Calculated properties

Within PBEsol ΔSCF on r²SCAN+rVV10 geometries, a surface O atom (bonded to H and Hf, and to Si of the adsorbate; 0.3 Å above the adsorbate-free surface's top heavy atom) beside intact adsorbed SiMeCl3 on hydroxylated ($\bar{1}$11) surface of monoclinic HfO$_2$ with 2.3 terminal and 2.3 bridging OH groups per nm² (adsorption density 0.76 nm⁻²) (remark: its lab check passed, but had no case like this; at best metastable, as a reacted form is lower) is found to have a binding energy E$_b$ of the oxygen 1s level with respect to the vacuum level of the surface without adsorbates (calibrated to one measured line) of 538.12 eV and an O 1s binding energy shift relative to the substrate peak of 2.77 eV. Within RPBE ΔSCF on r²SCAN+rVV10 geometries, an O atom (in C4H9O; bonded to C, and to 2 Mo of the surface) of reacted Hf(OtBu)4 (split into C12H27HfO3 (on O) and C4H9O (on Mo)) on O-covered Mo(110) (0.50 ML, threefold sites, 2×1) (adsorption density 0.55 nm⁻²) (remark: its lab check passed, but had no case like this; other products may be lower) is found to have an O 1s core-level binding energy (CLBE, Fermi-level reference, aligned to one measured peak) of 530.80 eV. Within r²SCAN ΔSCF on r²SCAN+rVV10 geometries, an O atom (in CO; bonded to C) of reacted W(CO)6 (split into C5O5W (on Ge) and CO (on Ge)) on Ge(100)-p(2×2) (clean, buckled dimers) (adsorption density 0.78 nm⁻²) (remark: its lab check passed, but had no case like this; other products may be lower; less sure, as electrons probably drifted into a level that the hole pulls down) is found to have a binding energy E$_b$ of the oxygen 1s level with respect to the vacuum level of the surface without adsorbates (calibrated to one measured line) of 538.23 eV. Within PBEsol ΔSCF on r²SCAN+rVV10 geometries, a surface O atom (bonded to H and 2 Al, and to Al of the adsorbate; 0.1 Å above the adsorbate-free surface's top heavy atom) beside the adsorbed product of the step O-H* + O-AlMe2* → (O)2AlMe* + CH4 (earlier: AlMe3 monomer binds at O-H and loses Me as CH4) on hydroxylated α-Al2O3(0001), with 15.3 bridging OH per nm² (coverage 0.73 per nm²) (remark: its lab check passed, but had no case like this; the product may have lower forms) is found to have a binding energy E$_b$ of the oxygen 1s level with respect to the vacuum level of the surface without adsorbates (calibrated to one measured line) of 537.16 eV and an O 1s binding energy shift relative to the substrate peak of 2.82 eV. Within r²SCAN ΔSCF on r²SCAN+rVV10 geometries, an O atom (bonded to S, and to Ru of the surface) of intact adsorbed SOCl2 on O-precovered Ru(0001) (0.25 ML, hcp sites, 2×2) (adsorption density 0.99 nm⁻²) (remark: at best metastable, as a reacted form is lower) is found to have an O 1s core-level binding energy (CLBE, Fermi-level reference, aligned to one measured peak) of 531.81 eV. An O atom (in C2H3O2; bonded to C, and to Si of the surface) of reacted acetic acid (split into C2H3O2 (on Si) and H (on N)) on amorphous Si3N4 with 4.3 F and 4.3 NH per nm² (coverage 0.86 per nm²) was studied in HSE06 ΔSCF on r²SCAN+rVV10 geometries (remark: its lab check passed, but had no case like this; one small patch, and a learned potential made the glass; the surface is metastable, as it has a lower form; other products may be lower), where its binding energy E$_b$ of the oxygen 1s level with respect to the vacuum level of the surface without adsorbates (calibrated to one measured line) equals 537.56 eV. An O atom (bonded to H and O) of intact adsorbed H2O2 on clean In$_{0.5}$Ga$_{0.5}$As(110) slab (adsorption density 0.69 nm⁻²) was studied in r²SCAN ΔSCF on r²SCAN+rVV10 geometries (remark: its lab check passed, but had no case like this; the alloy is an ordered stand-in; at best metastable, as a reacted form is lower; less sure, as electrons probably drifted into a level that the hole pulls down), where its binding energy E$_b$ of the oxygen 1s level with respect to the vacuum level of the surface without adsorbates (calibrated to one measured line) equals 537.71 eV. An O atom (in C6H16HfN2O; bonded to Hf; accepting 2 H bonds from O) of the adsorbed product of the step O-Hf(NEtMe)3* + O → O-HfO(NEtMe)2* + NEtMe (earlier: Hf(NEtMe)4 binds at O-H and loses NEtMe as HNEtMe) on α-cristobalite SiO$_2$(101) surface with 4.9 single silanol groups per nm² (adsorption density 0.61 nm⁻²) was studied in r²SCAN ΔSCF on r²SCAN+rVV10 geometries (remark: its lab check passed, but had no case like this; the product may have lower forms), where its binding energy E$_b$ of the oxygen 1s level with respect to the vacuum level of the surface without adsorbates (calibrated to one measured line) equals 534.90 eV, its O 1s binding energy shift relative to the substrate peak equals -3.07 eV, its initial-state O 1s chemical shift referenced to the substrate signal equals -1.85 eV and its O 1s XPS shift due to final-state effects, measured from the substrate's own peak equals -1.22 eV. Within PBEsol ΔSCF on r²SCAN+rVV10 geometries, a surface O atom (bonded to Ga, and to C of the adsorbate; 0.2 Å above the adsorbate-free surface's top heavy atom) beside intact adsorbed acetylacetone (enol) on bare β-Ga2O3(010) (coverage 0.73 per nm²) (remark: its lab check passed, but had no case like this; the surface is metastable, as it has a lower form; at best metastable, as a reacted form is lower; a bond of the surface opens) is found to have a binding energy E$_b$ of the oxygen 1s level with respect to the vacuum level of the surface without adsorbates (calibrated to one measured line) of 536.82 eV and an O 1s binding energy shift relative to the substrate peak of 0.40 eV. Within HSE06 ΔSCF on r²SCAN+rVV10 geometries, a surface O atom (bonded to 2 Ga, and to Sn of the adsorbate; 1.6 Å below the adsorbate-free surface's top heavy atom) beside the adsorbed product of the step O-SnBr3* + H2O → O-SnBr2(OH)* + HBr (earlier: SnBr4 binds at O-H and loses Br as HBr) on amorphous InGaZnO$_4$ surface at a coverage of 6.9 OH per nm² (adsorption density 0.86 nm⁻²) (remark: its lab check passed, but had no case like this; one small patch, and a learned potential made the glass; the surface is metastable, as it has a lower form; the product may have lower forms) is found to have a binding energy E$_b$ of the oxygen 1s level with respect to the vacuum level of the surface without adsorbates (calibrated to one measured line) of 535.63 eV and an O 1s binding energy shift relative to the substrate peak of 1.09 eV. Within HSE06 ΔSCF on r²SCAN+rVV10 geometries, a surface O atom (bonded to Ti; accepting an H bond from N, accepting an H bond from O; 0.3 Å below the adsorbate-free surface's top heavy atom) beside reacted Zr(NMe2)4 (turned into C8H26N4Zr (with H2 from the slab, on O)) on hydroxyl-covered anatase TiO$_2$(001) with a terminal OH density of 4.7 × 10¹⁴ cm⁻² (adsorption density 0.78 nm⁻²) (remark: its lab check passed, but had no case like this; the real surface's full reconstruction is left out; other products may be lower) is found to have a binding energy E$_b$ of the oxygen 1s level with respect to the vacuum level of the surface without adsorbates (calibrated to one measured line) of 535.03 eV and an O 1s binding energy shift relative to the substrate peak of -0.73 eV. Within HSE06 ΔSCF on r²SCAN+rVV10 geometries, an O atom (bonded to H and P; donating an H bond to O; one of 2 alike) of intact adsorbed BuPO3H2 on hydroxylated m-ZrO$_2$($\bar{1}$11) at a bridging OH coverage of 4.5 nm⁻² (adsorption density 0.75 nm⁻²) (remark: its lab check passed, but had no case like this; at best metastable, as a reacted form is lower) is found to have a binding energy E$_b$ of the oxygen 1s level with respect to the vacuum level of the surface without adsorbates (calibrated to one measured line) of 537.34 eV and an O 1s binding energy shift relative to the substrate peak of 2.71 eV. A surface O atom (bonded to H and Si, and to Zr of the adsorbate; 0.1 Å below the adsorbate-free surface's top heavy atom; one of 2 alike) beside reacted ZrCl4 (split into Cl3Zr (on O) and Cl (with no bond to the surface)) on Si(111), with one OH on each top Si atom (coverage 0.87 per nm²) was studied in HSE06 ΔSCF on r²SCAN+rVV10 geometries (remark: its lab check passed, but had no case like this; an idealized termination; other products may be lower), where its binding energy E$_b$ of the oxygen 1s level with respect to the vacuum level of the surface without adsorbates (calibrated to one measured line) equals 537.37 eV. Within HSE06 ΔSCF on r²SCAN+rVV10 geometries, a surface O atom (bonded to 4 Zn; 0.2 Å below the adsorbate-free surface's top heavy atom) beside the adsorbed product of the step Si2Cl6 → SiCl3* + SiCl3* (SiCl3 = trichlorosilyl) on bare wurtzite ZnO(10-10) (coverage 0.75 per nm²) (remark: its lab check passed, but had no case like this; the product may have lower forms) is found to have a binding energy E$_b$ of the oxygen 1s level with respect to the vacuum level of the surface without adsorbates (calibrated to one measured line) of 534.78 eV and an O 1s binding energy shift relative to the substrate peak of -0.59 eV. An O atom (in C4H10O3P; bonded to P, and to Ti of the surface; one of 2 alike) of reacted BuPO3H2 (split into C4H10O3P (on Ti) and H (on Ti)) on bare TiN(100) (coverage 0.56 per nm²) was studied in RPBE ΔSCF on r²SCAN+rVV10 geometries (remark: its lab check passed, but had no case like this; other products may be lower), where its O 1s core-level binding energy (CLBE, Fermi-level reference, aligned to one measured peak) equals 531.39 eV. Within PBEsol ΔSCF on r²SCAN+rVV10 geometries, an O atom (bonded to Ru, and to Pt of the surface; one of 3 alike) of intact adsorbed RuO4 on bare Pt(111) (coverage 0.94 per nm²) (remark: its lab check passed, but had no case like this) is found to have an O 1s core-level binding energy (CLBE, Fermi-level reference, aligned to one measured peak) of 530.00 eV.